Simulation summary

Task: estimate the optB88-vdW//rev-vdW-DF2 result for the bond scission of adsorbed CH3N(CH3)CH2CH(O)N(CH3)CH3 that gives CH3N(CH3)CH(O)CHN(CH3)CH3* and H* on cobalt (0001) (remark: the same calculation in rev-vdW-DF2 missed its lab check).
Answer: ETS − EIS, with the adsorbed reactant as initial state 1.19 eV

Q: What does r²SCAN on HSE06 geometries give for Ti on Hf's site in HfO2 (space group Pca21) (charge +1, spin 1/2, about C1 symmetry, nucleus: O with 1 Ti at 1.89 Å and 2 Hf at 2.22 to 2.52 Å, 2.29 Å from the atom with the most spin) (remark: a lower, rearranged state exists; the electron may be partly the host's own; in a test radical the isotropic part was over 25% off the all-electron value)?
A: The a_iso(¹⁷O) is -59.4 MHz and the anisotropic part b of the ¹⁷O hyperfine interaction (A∥ = a_iso + 2b) is -58.5 MHz.

Task: estimate the r²SCAN+rVV10 result for the etch step (*Si)2(*SiH)SiH → the surface without it + SiH2(g) (SiH2 leaving, with its neighbour's H) on silicon (100) surface in the 2×1 reconstruction with one hydrogen atom at each end of every dimer (supercell cross-section 1.18 nm²) (remark: for the first to leave a perfect terrace; its k-points omit Γ, so the gap may be too wide).
Answer: calculated electronic gap of the thin product slab (surface states included, no gas-phase products present) 0.73 eV

Q: What does r2SCAN give for cobalt replacing dysprosium in bixbyite dysprosium oxide (8a site, CN = 6 (O), d_avg = 2.28 Å)?
A: The Bader charge on Co for defect charge state q = +2 is 1.77 e, the Bader charge on Co for defect charge state q = +1 is 1.67 e, the Bader charge on Co for defect charge state q = 0 is 1.66 e, the Bader charge on Co for defect charge state q = -1 is 1.35 e and the Bader charge on Co for defect charge state q = -2 is 0.72 e.

Task: estimate the r²SCAN+rVV10 result for a gain peak (mostly the C-H stretch of CH3 bonded to N; the higher in wavenumber of 2 such) in the infrared difference spectrum (after less before, reacting groups only, field normal to the surface, 20 cm-1 line width) of the step SiMe3(NMe2) → SiMe3* + NMe2* on Ru(0001), with a quarter layer of O in hcp hollows (2×2) (supercell cross-section 1.0 nm²) (remark: not checked against measurements; the product may have lower forms).
Answer: IR intensity gain per cell, expressed as a single line of equal peak height 17 km/mol

Task: estimate the DLPNO-CCSD(T)/CBS//B3LYP-D4 plus ωB97M-V/SMD solvation with no outer waters result for the aqueous half-reaction [TeO2F4]²⁻ + 2 H⁺ + 2 e⁻ ⇌ [TeOF4]²⁻ + H2O (remark: the same calculation in ωB97M-V/SMD missed its lab check; the method's mean absolute error on like measurements is 0.29 V).
Answer: standard reduction potential E° versus the standard hydrogen electrode 1.05 V

Q: What does r²SCAN+rVV10 give for SiH3(NMe2) adsorbed on AlN(10-10), with one OH on each top Al and one H on each top N (1.08 intact molecules per nm²) (remark: the surface is metastable, as it has a lower form)?
A: The net atoms-in-molecules (Bader) charge on the adsorbate is 0.04 e and the ΔE_vac on adsorption is -0.32 eV.

Task: estimate the r²SCAN+rVV10 on r²SCAN geometries result for the recoil ejection of S from the surface of initially clean Cu(111) surface with S at a coverage of 9.1 × 10¹⁴ cm⁻² (PKA: outermost S with 3 S–Cu bonds to the surface, direction: outward normal, cell: 0.66 nm², temperature: 0 K) (remark: the same calculation in r2SCAN missed its lab check on differences between elements' cohesive energies).
Answer: frozen-geometry removal energy E_rem of neutral S 6.22 eV

Q: What does DD-RSH-CAM give for manganese replacing zinc in cubic Mg1 Se8 Zn7 (space group No. 216) (chemically ordered alloy, 4b site, 4 Se neighbors, mean bond length 2.47 Å)?
A: The nearest-neighbour distance dNN of Mn (neighbour: Se), charge 0 is 2.55 Å and the manganese displacement from the lattice site in the 0 charge state is 0.01 Å.

Task: estimate the r²SCAN+rVV10//rev-vdW-DF2 result for RhCp(CO)2 adsorbed on Rh(100) (remark: the same calculation in rev-vdW-DF2 missed its lab check on binding energies; an adsorbate's ring lies on the surface, and has nearly left its metal).
Answer: adsorption free energy in the harmonic approximation at 200 °C and 10 Pa -3.37 eV, adsorption free energy in the harmonic approximation at 300 °C and 10 Pa -3.07 eV and adsorption free energy in the harmonic approximation at 400 °C and 10 Pa -2.77 eV

Task: estimate the B2GP-PLYP-D3(BJ)//ωB97X-D3(BJ) result for the gas-phase ion-pair formation e⁻ + BMe2(SiMe3) → BMe(SiMe3)⁺ + CH3⁻ + e⁻ (remark: not checked against measurements).
Answer: thermochemical threshold Eth(0 K) 10.13 eV

Task: estimate the HSE06-D3//r²SCAN+rVV10 result for acetylacetone (enol) adsorbed on bare amorphous Al2O3 (coverage 0.90 per nm², reacted: split into C5H7O2 (on Al) and H (on O), 1 O-H bond opened) (remark: not checked against measurements; one small patch, and a learned potential made the glass; other products may be lower).
Answer: reactive chemisorption energy, gas-phase reference (negative = exothermic) -2.97 eV

Q: What does rev-vdW-DF2 give for the reaction Ir(cod)* → Ir(cyclo[CCH2CH2CHCHCH2CH2CH])* + H* on Ir(100) (cod: 1,5-cyclooctadiene) (remark: this method puts whole depositions too far uphill)?
A: The reaction energy relative to isolated adsorbed species, without coadsorbate interactions is -0.24 eV.

Task: estimate the harmonic transition-state theory on RPBE//rev-vdW-DF2 result for the MoSi2(110) surface step SiBr3I(a) → SiBr2I(a) + Br(a) (tetragonal phase, Mo/Si-terminated) (remark: the barrier may be too low, as DFT didn't follow the whole path).
Answer: log10 of the forward rate constant in s⁻¹ at 200 °C 9.2, log10 of the forward rate constant in s⁻¹ at 300 °C 9.8, log10 of the forward rate constant in s⁻¹ at 400 °C 10.2, log10 of the backward rate constant in site⁻¹ s⁻¹ at 300 °C and unit coverages 3.2 and log10 of the fraction of gas-phase collisions with the surface that lead to reaction at 300 °C 0.0

Q: What does rev-vdW-DF2 give for the band of the Si-N stretch of NH2 bonded to Si (mixed with the motion of the slab's own bonds; 6 modes per cell) at the reacting site after the step N-H* + MoF6 → N-MoF5* + HF on β-Si3N4(0001) with 6.0 NH2/nm² and 6.0 NH/nm² (supercell cross-section 1.5 nm²) (remark: not checked against measurements; other bonds also changed, which the equation doesn't show; the product may have lower forms)?
A: The infrared intensity per cell for polarization perpendicular to the surface is 69 km/mol.

Task: estimate the ωB97X-D3(BJ) result for the gas-phase formation of CrO2(SiHCl2)Cl and HCl from CrO2Cl2 and SiH2Cl2 by silylation.
Answer: d(H–Cl) of the new bond in the second product 1.28 Å and Mayer bond order of the second product's new hydrogen–chlorine bond 0.99

Task: estimate the DD-PBE0 on HSE06 geometries result for silicon replacing zirconium neighboring yttrium replacing zirconium in monoclinic zirconia (charge 0, spin 1/2, about C1 symmetry, nucleus: Zr with 7 O at 2.05 to 2.22 Å, 2.19 Å from the atom with the most spin) (remark: a lower, rearranged state exists; the isotropic part is numerically unsure by about 3 MHz; the isotropic part lacks core polarization).
Answer: ⁹¹Zr isotropic hyperfine coupling constant 13.9 MHz

Q: What does transition-state theory on r²SCAN+rVV10 give for one N2 molecule in Si-rich hydrogenated amorphous silicon nitride (a-SiN:H, 13 at.% H, Si52N56H16 supercell) (closest guest–host pair N···N at 2.21 Å, in one cell's bottleneck centred 1.81 Å from the nearest atom of the glass without the guest) (remark: not checked against measurements; the glass is a bond-switching model; for the intact gas, which may also react with the glass; the gas reacts beyond the saddle; the gas is partly an ion, which semilocal DFT favours; uncertain by an order of magnitude or more; a real film may be far more permeable)?
A: The base-10 logarithm of the gas permeability of that cell in mol/(m·s·Pa) at 25 °C in the dilute limit is -88.9, the base-10 logarithm of the gas permeability of that cell in mol/(m·s·Pa) at 200 °C in the dilute limit is -61.8 and the base-10 logarithm of the gas permeability of that cell in mol/(m·s·Pa) at 400 °C in the dilute limit is -48.1.

Task: estimate the r²SCAN+rVV10 result for the reaction Si-N + H2S → Si-SH + H-N of one molecule with one Si-N bond in amorphous SiOCN with 11% H (modelled as Si40O40N18C10H14) (at one 1.74 Å bond picked for a low transition state, with the attacked Si bonded to 1 O, 1 N and 2 C, and the leaving N to 1 H and 2 Si at angles of 113° and 121° to the bond, at the transition state) (remark: the glass is a bond-switching model; the attacked bond doesn't fully break).
Answer: d(Si–N) between the attacked and leaving atoms 1.85 Å, d(Si–S) between the attacked atom and the S from the molecule 2.93 Å, distance between the S of the molecule and the transferred H 1.87 Å and r(leaving N···transferred H) 1.15 Å

Q: What does r2SCAN give for an O vacancy holding one H in amorphous SnO2 (charge -1, with H bonded to Sn at 1.82 Å, Sn at 2.24 Å, and 2.37 Å from the nearest O) (remark: a learned potential made the glass; this method's wavenumbers just missed their lab check)?
A: The highest harmonic vibrational frequency of H is 1531 1/cm and the QB(H) is -0.50 e.

Task: estimate the PBEsol on rescaled r²SCAN geometries result for F trapped at a vacancy of Al in Ni2Al3 (space group P-3m1) (the lowest of the inequivalent Al sites, F next to 2 Al, one Ni atom moved from its own site to a site of Al, including the vacancy's formation, F taken from F2 gas, removed Al referred to the pure element) (remark: not checked against measurements).
Answer: solution energy without ZPE correction -0.08 eV and E_sol incl. r2SCAN ZPE -0.06 eV

Task: estimate the r²SCAN+rVV10 result for one Ar atom on free-standing monolayer 1H-WS2 with a vacancy of one W and three of its S neighbours (cut from the upper face) (in the upper-side physisorption well) (remark: the defect has reconstructed, with an atom moved to another site).
Answer: out-of-plane height above the sheet mid-plane 3.01 Å, in-plane radial distance r from the defect center 1.79 Å, net atomic charge of Ar from Bader analysis -0.01 e, nearest-neighbor distance from guest Ar to sheet W 4.17 Å, nearest-neighbor distance from guest Ar to sheet S 3.76 Å and maximum atomic displacement in the sheet 2.35 Å

Q: What does r²SCAN on HSE06 geometries give for nitrogen replacing oxygen neighboring nitrogen replacing oxygen in hexagonal lanthanum oxide (space group No. 164) (charge +3, spin 1/2, on the O site with 4 La at a mean 2.39 Å and the O site with 4 La at a mean 2.39 Å, about Ci symmetry, nucleus: La with 6 O at 2.35 to 3.04 Å and 2 N at 2.58 to 2.61 Å, 2.58 Å from the atom with the most spin, mean of 2 alike)?
A: The spin-up minus spin-down electron count in the atom's Voronoi cell is 0.041 electrons.

Q: What does r²SCAN-D4//ωB97X-D3(BJ) give for the gas-phase dissociative electron attachment e⁻ + La(OH)(OiPr)2 → La(OiPr)2⁻ + OH (remark: not checked against measurements)?
A: The thermochemical threshold Eth(0 K) is 4.45 eV.

Q: What does DD-RSH-CAM give for niobium replacing gallium in cubic Al1 Ga3 P4 (space group No. 215) (ordered alloy)?
A: The nearest-neighbour distance dNN of Nb (neighbour: P), charge -1 is 2.43 Å and the niobium displacement from the lattice site in the -1 charge state is 0.15 Å.

Task: estimate the RPBE ΔSCF on r²SCAN+rVV10 geometries result for a Ru atom (in O3Ru; bonded to 3 O, and to Al of the surface) of reacted RuO4 (split into O3Ru (on Al) and O (on Al)) on bare Al(111) (coverage 0.91 per nm²) (remark: its lab check passed, but had no case like this; its calibration, in a metal, may not carry over; other products may be lower; less sure for a transition metal in a compound).
Answer: binding energy of the Ru 3d5/2 photoemission line (zero at the Fermi level, calibrated using one measured line) 280.40 eV

Task: estimate the HSE06-D3(BJ)//r²SCAN+rVV10 result for the reaction GaCl3(g) → GaCl2* + Cl* (dissociative adsorption; GaCl2 goes to the N atom and Cl to the In atom) at two bonded surface atoms (bare In and bare N) on bare InN(10-10) (periodic surface cell, 1.61 nm²) (remark: not checked against measurements).
Answer: adsorption energy before reaction (negative if bound) -3.80 eV and best-site reaction energy, separated reactants to product (best of the sites found) -0.94 eV

Task: estimate the B3LYP-D4/C-PCM result for the intermediate in the aqueous oxidation of the Si-P bond of SiH2(OH)-PH2 (a cluster model of phosphorus-doped silicon) by H2O2 with F⁻ (3 further explicit waters, etchant at 1 mol/L, its parts already together, multistep oxidation; at this point: adduct).
Answer: Si–P_LG distance (LG: leaving group) 2.288 Å

Task: estimate the rev-vdW-DF2//r²SCAN+rVV10 result for OH on the hydrogen-terminated diamond (111) surface (one H per top-layer C atom) (coverage 1.14 per nm², reacted: OH2 (with H from the surface, unbound)) (remark: not checked against measurements).
Answer: reactive chemisorption energy, gas-phase reference (negative = exothermic) -1.29 eV

Task: estimate the r²SCAN-D4/SMD//B3LYP-D4 result for aqueous-phase scission of the silicon–germanium bond in Si(GeH3)(OH)2-GeH3 (a molecular model for SiGe) by the F⁻ ion (associative pathway, 2 additional explicit waters, etchant concentration 1 mol/L) (remark: this method missed its lab check; the change with temperature is unreliable; ωB97M-V's barriers for Ge and SiGe are far above those from measured etch rates).
Answer: log10(k_Eyring/s⁻¹) per bond at 80 °C with 1 mol/L etchant 9.0

Q: What does RPBE give for the Si_2O≡Si• center near the interface in model 2 of HfO2/SiO2 on Si(001) (0.5 Å into the Si from interface 1, the upper (001) face of Si against SiO2, total charge 0, reaction: Si• + HF → Si-F + H) (remark: one path at one site in one model; not checked against measurements)?
A: The ΔE of reaction, isolated reactants to isolated products is -0.06 eV.

Task: estimate the HSE06 result for magnesium replacing hafnium neighboring strontium replacing hafnium in HZO (space group No. 7) (polar orthorhombic phase, Hf and Zr in alternate (001) planes, charge -1, spin 1/2, about C1 symmetry, nucleus: O with 1 O at 1.33 Å, 1 Mg at 2.13 Å and 1 Zr at 2.27 Å, with the most spin) (remark: this charge is never the stable one).
Answer: local p-channel spin population (PAW-sphere projection) 0.374 electrons